When GaN, layered hexagonal, buckling suppressed by constraint, Y dopant on 4.17% of cation sites (fully relaxed, single Ga46Y2N48 SQS) is calculated with PBEsol (remark: not checked against measurements), the energy relative to the wurtzite phase is 431.1 meV per formula unit.

When the oxidation of the Si-Si bond in the silicon cluster model Si(SiH3)2(OH)-SiH3 by H2SO5 in aqueous solution (1 mol dm⁻³ preassociated etchant, 3 further water molecules treated explicitly, oxidation in more than one elementary step) is calculated with ωB97M-V/SMD//B3LYP-D4 (remark: this method missed its lab check), the in vacuo electronic energy contribution to the free energy of activation at 25 °C is 45.9 kJ mol⁻¹, the continuum solvation contribution to the Gibbs energy of activation at 25 °C is -11.2 kJ mol⁻¹, the zero-point energy contribution to the Gibbs free energy of activation at 25 °C is 2.7 kJ mol⁻¹, the thermal enthalpy correction to ΔG‡ (excluding ZPE) at 25 °C is -0.1 kJ mol⁻¹ and the ΔG‡ − ΔH‡ at 25 °C (entropic term, −TΔS‡) is 55.0 kJ mol⁻¹.

When a W atom (bonded to 2 O at 2.21 to 2.23 Å, 7 W at 2.74 to 3.35 Å and 1 Hf at 3.61 Å; in the electrode's outer plane) in a stack of monoclinic HfO2(010) between W(110) electrodes is calculated with r²SCAN ΔSCF (remark: atoms' shifts narrowly missed their lab check; one small model of the interface), the EB(W 4f7/2) relative to EF, calibrated to one measured peak is 31.52 eV and the W 4f binding energy shift relative to the average peak position in the electrode interior is 0.50 eV.

We ran r²SCAN+rVV10//rev-vdW-DF2 on HI adsorbed on the O-precovered Al-terminated θ-CuAl2(001) surface (13.7 O atoms/nm²) (simulation cell of 1.46 nm² in the surface plane) (remark: the same calculation in rev-vdW-DF2 missed its lab check on clean surfaces; the surface itself rearranges; the layer rearranges into a lower form than its reference; an adsorbed state may be short-lived; the layer has a lower arrangement that the search missed; may include a further rebuilding of the surface) and found that its energy of adsorption (negative = exothermic) is -0.02 eV.

When the reaction Ge-O + H2 → Ge-H + H-O of one molecule with one Ge-O bond in amorphous-phase GeO2 (at one 1.77 Å bond selected for low transition-state and product energies, attacked Ge coordinated by 4 O, leaving O by 2 Ge, Ge–O–Ge angle 114°) is calculated with r²SCAN on r²SCAN+rVV10 geometries (remark: the same calculation in r2SCAN+rVV10 missed its lab check on reaction energies; a learned potential made the glass; reducing the cations instead may be far more favourable), the ΔE_rxn (vs. free molecule + empty glass, negative = favourable) is -0.67 eV.

We ran ωB97M-V/SMD//B3LYP-D4 on the aqueous oxidation of the Si-C bond of Si(OH)3-CH3 (a cluster model of a low-k organosilicate) by H2O2 with F⁻ (1 mol dm⁻³ preassociated etchant, 3 further water molecules treated explicitly, oxidation in more than one elementary step) (remark: this method missed its lab check; probably too high, as this functional overestimates saddles with a long O-O bond) and found that its in vacuo electronic energy contribution to the free energy of activation at 25 °C is 57.2 kJ mol⁻¹, its continuum solvation contribution to the Gibbs energy of activation at 25 °C is 59.7 kJ mol⁻¹, its zero-point energy contribution to the Gibbs free energy of activation at 25 °C is -0.8 kJ mol⁻¹, its thermal enthalpy correction to ΔG‡ (excluding ZPE) at 25 °C is -0.1 kJ mol⁻¹ and its ΔG‡ − ΔH‡ at 25 °C (entropic term, −TΔS‡) is 50.7 kJ mol⁻¹.

We ran LDA on wurtzite GaN with Gd on 8.33% of the cation sites (stress-free, one quasi-random Ga44Gd4N48 cell) (remark: not checked against measurements) and found that its electromechanical coupling factor kt² is 3.3 %.

We ran HSE06 on a Si atom (bonded to 1 H at 1.46 Å and 3 O at 1.62 to 1.64 Å; bonded to the added H; 1.9 Å into the amorphous SiO2 from the interface) at a regular Si-Si bond with added H (charge 0; spin moment 1 μB; 0.5 Å into the Si from the interface) in a stack of Si(001)–SiO2 interface model 3 (remark: one small model of the interface; the passivant doesn't stay bonded at the defect; the named bond stays whole, and another breaks) and found that its ground-state IAO charge of Si is 1.59 e.

We ran r²SCAN-D4//PBE0-D3(BJ) on the gas-phase reaction AsMe3 + H2O → AsMe2(OH) + CH4 (remark: not checked against measurements; the barrier from the reactants' complex may be much higher) and found that its apparent enthalpy barrier of the single step at 298 K, relative to infinitely separated reactants is 228.5 kJ mol⁻¹.

When an O atom (neighbours Zn at 2.10 Å (which has 4 O), In at 2.13 Å (5 O), In at 2.15 Å (6 O), In at 2.21 Å (6 O)) in amorphous In-Zn-O with In:Zn = 2:1 (sample 2, generated by quenching, no defect introduced) is calculated with r²SCAN (remark: not checked against measurements; a learned potential made the glass), the O 1s BE shift (initial state only) vs. mean O BE of the defect-free film is 0.27 eV.

When Al(CH3)I2 adsorbed on the Al/Sc termination of Al3Sc(111) is calculated with rev-vdW-DF2 (remark: this method missed its lab check), the energy of adsorption (negative = exothermic) is -2.22 eV and the E_form using solid Al and CH4, HI and H2 gases as references is -3.52 eV.

We ran r²SCAN on a Ga atom (bonded to 5 O; to 4 O without the defect; 2.39 Å from the defect) at an O vacancy (charge +2; the missing O was bonded to 2 In and 1 Ga; nearest metals In at 2.3 Å, In at 2.3 Å, Ga at 2.4 Å, Zn at 2.6 Å and Zn at 3.4 Å) in amorphous In-Ga-Zn oxide (In:Ga:Zn = 4:2:3) (remark: such values missed their lab check; a learned potential made the glass) and found that its ⁷¹Ga C_Q is 30.9 MHz and its electric field gradient asymmetry parameter is 0.88.

We ran RPBE ΔSCF on r²SCAN+rVV10 geometries on an In atom (bonded to 6 O) of gaseous tris(acetylacetonato)indium (In(acac)3) (single molecule in vacuum) (remark: its lab check passed, but lacked some of these elements; its calibration, in a metal, may not carry over) and found that its In 3d5/2 BE (vs. E_vac, one-point calibration to experiment) is 449.65 eV.

We ran r²SCAN on an H atom (of a hydroxyl; nearest O at 0.972 and 2.28 Å; its O has Zn at 2.05 Å (which has 5 O), In at 2.24 Å (6 O), Zn at 2.24 Å (4 O)) at interstitial H (charge -1; as a hydroxyl; nearest metals Zn at 2.5 Å, In at 2.6 Å, Zn at 2.6 Å, Zn at 2.9 Å and Zn at 3.0 Å) in In-Ga-Zn oxide (amorphous, 1:1:2 metal atomic ratio) (remark: such values missed their lab check, which had only other elements; a learned potential made the glass; it may ionize in a larger cell; metals trap two of the electrons, and in HSE06 such forms are almost never as stable as charge +1; includes a lasting rearrangement of the glass) and found that its ²H quadrupole coupling C_Q (eQV_zz/h) is 0.287 MHz and its electric field gradient asymmetry parameter is 0.01.

When the reaction O-H* + Ru(chd)(CO)3 → O-Ru(CO)3(chd·H)* (Ru(chd)(CO)3 = tricarbonyl(1,3-cyclohexadiene)ruthenium) on OH-terminated amorphous HfO2 (6.7 OH nm⁻²) (1.19 nm² slab cell, gas phase at 10 Pa) is calculated with transition-state theory on r²SCAN+rVV10 (remark: this method missed its lab check on sticking probabilities; a lower path may exist; includes a surface proton's move; one patch of a glass that a learned potential made; the product can fall back, so it assumes a further step that takes 1 s; with estimated vibrations), the log10(net TOF / s⁻¹) at 150 °C, without competing reactions is -22.2, the log10(net TOF / s⁻¹) at 250 °C, without competing reactions is -20.7, the log10(net TOF / s⁻¹) at 350 °C, without competing reactions is -19.6 and the log10(net TOF / s⁻¹) at 450 °C, without competing reactions is -18.9.

When the reaction SiHCl3* → SiHCl2* + Cl* on Ni/Si-terminated NiSi(111) is calculated with optB88-vdW//rev-vdW-DF2 (remark: not checked against measurements), the reaction energy with each species adsorbed separately is -1.38 eV.

When the reaction CH3O* → HCHO* + H* on N/Ti-terminated TiN(100) is calculated with r²SCAN+rVV10//rev-vdW-DF2 (remark: not checked against measurements), the reaction energy with each species adsorbed separately is 1.16 eV.

When strontium titanate(100) surface (Pm-3m) (cubic perovskite structure, 15.6 Å slab, relaxed in the 1×1 cell, cut between atomic planes 1.95 Å apart, with Sr and O outermost on one side and Ti and O on the other, on the side cut with Sr and O outermost, for the Ti atom 1.90 Å below the outermost atom) is calculated with r²SCAN (remark: in r2SCAN the structure is unstable, or nearly so, even before it's strained; may depend on the slab's thickness), the outward displacement from the ideal bulk position is 0.06 Å, the displacement parallel to the surface from the ideal bulk site is 0.00 Å, the Bader effective charge Q is 2.31 e and the shortest titanium-oxygen distance is 1.895 Å.

When the gas-phase ion-pair dissociation e⁻ + AuCl3 → AuCl2⁺ + Cl⁻ + e⁻ is calculated with ωB97M-V//ωB97X-D3(BJ) (remark: not checked against measurements; a ground state's spin is unsure), the thermodynamic energy threshold E_thr at 0 K is 8.54 eV.

We ran HISS on threefold-coordinated Si atom bonded to two Si and one O, close to the interface of Hf0.5Zr0.5O2/SiO2 on Si(001) (depth 0.6 Å in the Si, upper (001) face against SiO2, interface 1) (remark: one site in one model; the same calculation in HSE06 failed its lab check) and found that its thermodynamic charge-state transition energy (+1/0) from the top of the silicon valence band is 0.51 eV.

We ran r²SCAN ΔSCF on a Hf atom (bonded to 6 O at 2.04 to 2.16 Å; 2.9 Å into the amorphous HfO2 from the electrode's outer plane) in a stack of amorphous HfO2 sandwiched between two Pt(111) electrodes (remark: atoms' shifts narrowly missed their lab check; one small model of the interface; the stack has a lower, rebuilt form; the shift's zero is unsure by a few tenths of an eV; the frozen core made Hf's shifts 21% too large in test molecules) and found that its Hf 4f BE shift (reference: mean peak position in amorphous HfO2, 3–5.5 Å from the metal) is -0.62 eV.

When In adatom on free-standing phosphorene is calculated with rev-vdW-DF2 (remark: depends on the cell's size; a carrier spreads over the cell; not checked against measurements), the neutral-state formation energy with the In chemical potential set to elemental solid In is 0.53 eV.

When manganese at an interstitial site in diamond cubic silicon (charge +2, spin 5/2, about Td symmetry, nucleus: Mn with 10 Si at 2.48 to 2.77 Å, part of the defect and with the most spin) is calculated with DD-PBE0 on HSE06 geometries (remark: transition-metal guests' couplings missed their lab check; the orbital term is left out, and may be large), the ⁵⁵Mn isotropic hyperfine coupling constant is -78.5 MHz and the ⁵⁵Mn anisotropic hyperfine coupling b (A∥ = a + 2b) is 0.00 MHz.

When monoclinic (P21/c) HfO2 with Sr on 3.12% of the cation sites and compensating vacancies on 1.56% of the O sites (clamped to the polar phase's (001) plane at -3% biaxial strain, in its own lowest orientation, one quasi-random Hf31SrO63 cell) is calculated with r²SCAN+rVV10 (remark: not checked against measurements), the pseudocubic short-axis length is 4.872 Å, the pseudocubic lattice parameter bpc, with apc ≤ bpc ≤ cpc is 5.086 Å and the longest edge of the pseudocubic cell is 5.387 Å.

When carbon (Fd-3m) (stretched equally in all directions within (111), thickness unconstrained) is calculated with r²SCAN, the lowest Christoffel eigenvalue ρv² over all propagation directions (16% biaxial strain) is 87.2 GPa.

When tin replacing aluminum in ordered Sc0.125Al0.875N (Cm) (atomically ordered alloy, substitution at the 2a Wyckoff site, 4 neighbouring N atoms, average site–N distance 1.91 Å) is calculated with DD-RSH-CAM (remark: a charge may not be stable; this method missed its lab check), the transition level ε(1-/2-) measured from the VBM is 5.77 eV, the transition level ε(1-/2-) measured down from the CBM is 0.25 eV, the transition level ε(2-/3-) measured from the VBM is 5.96 eV and the transition level ε(2-/3-) measured down from the CBM is 0.06 eV.

We ran CCSD(T)//ωB97X-D3(BJ) on the gas-phase dissociative electron attachment e⁻ + tBuSH → tBu + SH⁻ (parent molecule: tert-butanethiol) (remark: not checked against measurements) and found that its thermodynamic energy threshold E_thr at 0 K is 0.83 eV.

We ran CCSD(T)//PBE0-D3(BJ) on the gas-phase reaction GeMe3(Me-amd) → GeMe2(Me-amd) + Me (Me-amd: N,N'-dimethylacetamidinato) and found that its bond-breaking enthalpy at 298 K is 337.3 kJ mol⁻¹.

We ran DD-PBE0 on r²SCAN geometries on an extra Ca atom in amorphous SiO2 of ordinary density, built by bond switching (Fermi level at mid-gap) (remark: not checked against measurements; the glass is a bond-switching model) and found that its energetically favored charge state is 2 e.

When Ta at the symmetric [1-100] tilt grain boundary with (11-21) boundary plane in hcp Ru (0.84 nm² per solute atom) is calculated with PBEsol (remark: the same calculation in r2SCAN missed its lab check), the energy change on moving the solute from a substitutional site in bulk Ru to the most stable segregation site is -0.34 eV.

When a Zn atom (bonded to 5 O; 3.75 Å from the defect) at interstitial H (charge -1; as a hydroxyl; nearest metals In at 2.4 Å, In at 2.5 Å, Ga at 2.6 Å, Zn at 2.7 Å and Zn at 2.8 Å) in In-Ga-Zn oxide (amorphous, 3:1:2 metal atomic ratio) is calculated with r²SCAN (remark: such values missed their lab check; a learned potential made the glass; metals trap two of the electrons, and in HSE06 such forms are almost never as stable as charge +1; the sign means little, as η is near 1), the ⁶⁷Zn quadrupolar coupling constant C_Q is 6.3 MHz and the electric field gradient asymmetry parameter is 0.95.

When dissociation of adsorbed SiBr3 into SiBr2* and Br* on Si-terminated Mo3Si(110) is calculated with optB88-vdW//rev-vdW-DF2 (remark: the same calculation in rev-vdW-DF2 missed its lab check), the activation energy (Ea) relative to the adsorbed reactant state is 0.20 eV.